DFT results

CsTaCl6 (cesium hexachlorotantalate) (space group F-43m); r²SCAN; density: 3.14 g/cm3; energy above the lowest-energy combination of other phases: 12 meV atom⁻¹; cohesive energy (E_coh): 3.90 eV per atom
TlAlCrF7 (space group Pc); r2SCAN+rVV10; modulus of rigidity: 36 GPa; tensile modulus: 87 GPa
K3CeF6 (space group P21/c); r2SCAN+U (remark: the magnetic order is undecided); total magnetic moment per atom: 0.10 μB/atom
FeGe2S5 (space group Ccc2); r²SCAN; ΔEf: -0.37 eV per atom
ThSeS (space group P-62m); r2SCAN+rVV10; ΔEf: -2.23 eV per atom
Zn(OH)2 (zinc hydroxide) (space group Cmc21); HSE; computed minimum vertical gap between the valence and conduction bands: 4.22 eV
Zr5B4Cl (space group P-3m1); GGA-PBE; computed band-gap energy: 0.00 eV
RbPrO2 (space group Cmcm); r²SCAN; average volume per atom: 20.1 Å³ per atom